Computed values

r²SCAN on r²SCAN+rVV10 geometries run on pristine iridium (111) substrate, Ga atom (bonded to 3 C) of intact adsorbed GaMe3, areal coverage of 0.98 per square nanometer (remark: at best metastable, as a reacted form is lower; a charge-transfer final state, so the main line may lie higher) finished: Bader charge of Ga (with the core hole, counting its charge) = 1.26 e, adsorbate's gain of Bader electrons with the core hole (which overstates the charge transfer) = 0.67
r2SCAN run on interstitial Cl in amorphous Ga2O3, at a site where it rests at charge -1 as a chloride ion, with Cl bonded to Ga at 2.38 Å, Ga at 2.54 Å, Fermi level at the conduction band minimum, against ½Cl2 (remark: a learned potential made the glass; not checked against measurements; one site in one model) finished: formation energy (charge -1) = -1.43 eV
HSE06 on r²SCAN geometries run on underdense amorphous InGaZnO₄ of density 4.75 g/cm³, O atom (bonded to 2 Ga and 1 Zn; 3.63 Å from the defect) at interstitial H (charge -1; as a hydroxyl; nearest metals Zn at 2.6 Å, In at 2.7 Å, Ga at 2.7 Å, Zn at 2.8 Å and Ga at 2.9 Å) (remark: such values missed their lab check; a learned potential made the glass; metals trap two of the electrons, and in HSE06 such forms are almost never as stable as charge +1; includes a lasting rearrangement of the glass; the sign means little, as η is near 1) finished: quadrupole coupling C_Q of ¹⁷O = 4.53 MHz
rev-vdW-DF2 with spin-orbit coupling run on 2L BN (parallel, Ab/Bc), compressive normal stress of 1 GPa across the layers, letters run bottom to top, capital letters denote anions (remark: not checked against measurements) finished: theoretical band gap = 4.4 eV
r²SCAN on PBEsol geometries run on tantalum [Im3̄m, #229], Si_Ta at the 1/2⟨111⟩ edge dislocation, 1/2⟨111⟩(110) slip system, dislocation line along ⟨112⟩, one defect every 8.0 Å along the dislocation (remark: this method missed its lab check) finished: binding energy to the dislocation (positive if they attract) = 1.03 eV
r²SCAN+rVV10//rev-vdW-DF2 run on CH₃Cl adsorbed on Ru/Si-terminated CsCl-type RuSi(110) (remark: the same calculation in rev-vdW-DF2 missed its lab check on binding energies) finished: harmonic free energy of adsorption at 10 Pa (200 °C) = 0.52 eV, harmonic free energy of adsorption at 10 Pa (300 °C) = 0.74 eV, harmonic free energy of adsorption at 10 Pa (400 °C) = 0.95 eV
r²SCAN+rVV10 run on alpha-cristobalite SiO₂ (101) surface, single silanol coverage 4.9 /nm², reaction La-O-H* + HfCl4 → La-O-HfCl3* + HCl (next cycle's ligand exchange; following O-H* + LaCp3 → O-La(C5H5)2* + CpH and then O-La(C5H5)2* + H2O → O-La(C5H5)(OH)* + CpH and then O-La(C5H5)(OH)* + H2O → O-La(OH)2* + CpH; the grafted La is bonded to two O and two OH of the surface), slab model with a 1.63 nm² lateral cell (remark: not checked against measurements; other bonds change too; the reference surface relaxed to a lower form) finished: reaction energy (from the separated reactants to the separated products) = -0.26 eV, reaction energy (from the separated reactants to the adsorbed products, before desorption) = -0.68 eV, desorption energy of the gaseous product = 0.42 eV
rev-vdW-DF2 run on cyclo[C(CC)CCC(CH)CHCH] adsorbed on Ru(10-15) finished: net Bader charge on the adsorbate = -1.74 e, work function change on adsorption (one adsorbate per 1.35 nm²) = -0.30 eV, highest harmonic wavenumber of the adsorbate = 3071 cm-1